DFT-HSE06 predicts that VCu$_{2}$KSe$_{4}$ [Ama2] has a theoretical direct band gap of 1.79 eV and a theoretical E$_{g}$ (with SOC) of 1.75 eV.
DFT-HSE06 predicts that ordered NaSr$_{0.5}$Ca$_{0.5}$Cl$_{3}$ [R3] has a theoretical direct band gap of 6.88 eV and a theoretical E$_{g}$ (with SOC) of 6.86 eV.